r2SCAN+U gives Mn2GeO4 in Pnma an O 2p orbital occupancy per atom of 5.1 and an occupied O 2p band centre relative to the VBM of -3.96 eV. r2SCAN predicts that Ba$_2$PdSn$_3$ in Fmmm has a Sn 5p orbital occupancy per atom of 3.2 and a DOS-weighted average of E − E$_F$ over occupied Sn 5p states of -1.99 eV. r2SCAN gives AuSn$_2$SrZn in I$\bar{4}$m2 a Sn 5p orbital occupancy per atom of 3.5 and a DOS-weighted average of E − E$_F$ over occupied Sn 5p states of -2.95 eV. r2SCAN predicts that AgInS$_4$Zr in Imma has an Ag 4d orbital occupancy per atom of 9.8, an occupied Ag 4d band centre relative to the VBM of -2.89 eV, an In 5s orbital occupancy per atom of 0.9, an occupied In 5s band centre relative to the VBM of -6.27 eV, an In 5p orbital occupancy per atom of 1.5 and a Zr 4d orbital occupancy per atom of 2.5. r2SCAN predicts that Al$_4$Y$_3$ in Cmcm has an Y 4d orbital occupancy per atom of 2.0, a DOS-weighted average of E − E$_F$ over occupied Y 4d states of -1.46 eV, an Al 3p orbital occupancy per atom of 2.4 and a DOS-weighted average of E − E$_F$ over occupied Al 3p states of -2.31 eV. r2SCAN gives Nb3W4Mo4 in C2/m a Nb 4d orbital occupancy per atom of 4.2, a DOS-weighted average of E − E$_F$ over occupied Nb 4d states of -2.36 eV, a W 5d orbital occupancy per atom of 4.9, a DOS-weighted average of E − E$_F$ over occupied W 5d states of -2.66 eV, a Mo 4d orbital occupancy per atom of 5.2 and a DOS-weighted average of E − E$_F$ over occupied Mo 4d states of -2.58 eV. r2SCAN gives LaO$_6$PaSr$_2$ in P2$_1$/c a La 5d orbital occupancy per atom of 1.2, an occupied La 5d band centre relative to the VBM of -2.02 eV, a La 4f orbital occupancy per atom of 0.3, an occupied La 4f band centre relative to the VBM of -1.04 eV, a Pa 6d orbital occupancy per atom of 1.7 and an occupied Pa 6d band centre relative to the VBM of -2.49 eV. r2SCAN predicts that Au$_4$GeInSb$_2$ in Fmmm has an Au 5d orbital occupancy per atom of 9.6, a DOS-weighted average of E − E$_F$ over occupied Au 5d states of -4.83 eV, an In 5s orbital occupancy per atom of 1.6, a DOS-weighted average of E − E$_F$ over occupied In 5s states of -5.10 eV, an In 5p orbital occupancy per atom of 1.9 and a DOS-weighted average of E − E$_F$ over occupied In 5p states of -3.73 eV. r2SCAN gives GaLaSiY in Amm2 a Ga 4s orbital occupancy per atom of 1.1, a DOS-weighted average of E − E$_F$ over occupied Ga 4s states of -6.28 eV, a Ga 4p orbital occupancy per atom of 2.2, a DOS-weighted average of E − E$_F$ over occupied Ga 4p states of -2.25 eV, a Si 3p orbital occupancy per atom of 3.0 and a DOS-weighted average of E − E$_F$ over occupied Si 3p states of -2.43 eV. r2SCAN gives Pt3Ge4 in R-3m a Pt 5d orbital occupancy per atom of 8.9, a DOS-weighted average of E − E$_F$ over occupied Pt 5d states of -4.19 eV, a Ge 4s orbital occupancy per atom of 1.5, a DOS-weighted average of E − E$_F$ over occupied Ge 4s states of -8.83 eV, a Ge 4p orbital occupancy per atom of 2.6 and a DOS-weighted average of E − E$_F$ over occupied Ge 4p states of -4.25 eV. r2SCAN+U gives CaCrO(AsO4) in P212121 an O 2p orbital occupancy per atom of 5.0 and an occupied O 2p band centre relative to the VBM of -4.28 eV. r2SCAN gives AuPtSr$_5$ in P2$_1$/m a Pt 5d orbital occupancy per atom of 9.6, a DOS-weighted average of E − E$_F$ over occupied Pt 5d states of -2.91 eV, an Au 5d orbital occupancy per atom of 9.9 and a DOS-weighted average of E − E$_F$ over occupied Au 5d states of -4.73 eV. r2SCAN predicts that CoLa$_3$Pd in P2$_1$/c has a La 5d orbital occupancy per atom of 2.3, a DOS-weighted average of E − E$_F$ over occupied La 5d states of -1.74 eV, a La 4f orbital occupancy per atom of 0.2, a DOS-weighted average of E − E$_F$ over occupied La 4f states of -1.55 eV, a Co 3d orbital occupancy per atom of 7.9 and a DOS-weighted average of E − E$_F$ over occupied Co 3d states of -1.63 eV. r2SCAN predicts that V2FeCoIr2Al2 in P-4m2 has a V 3d orbital occupancy per atom of 3.8, a DOS-weighted average of E − E$_F$ over occupied V 3d states of -2.77 eV, a Fe 3d orbital occupancy per atom of 6.8, a DOS-weighted average of E − E$_F$ over occupied Fe 3d states of -2.41 eV, a Co 3d orbital occupancy per atom of 7.8 and a DOS-weighted average of E − E$_F$ over occupied Co 3d states of -2.56 eV. r2SCAN+rVV10 gives ClH$_6$N$_2$Zn in C2/c a Zn 3d orbital occupancy per atom of 10, a DOS-weighted average of E − E$_F$ over occupied Zn 3d states of -6.33 eV, a N 2p orbital occupancy per atom of 4.4, a DOS-weighted average of E − E$_F$ over occupied N 2p states of -6.44 eV, a H 1s orbital occupancy per atom of 0.4 and a DOS-weighted average of E − E$_F$ over occupied H 1s states of -7.50 eV. r2SCAN+rVV10 predicts that AuSiTe in C2/m has an Au 5d orbital occupancy per atom of 9.6, a DOS-weighted average of E − E$_F$ over occupied Au 5d states of -5.13 eV, a Si 3p orbital occupancy per atom of 2.8, a DOS-weighted average of E − E$_F$ over occupied Si 3p states of -4.48 eV, a Te 5s orbital occupancy per atom of 1.9 and a DOS-weighted average of E − E$_F$ over occupied Te 5s states of -11.61 eV.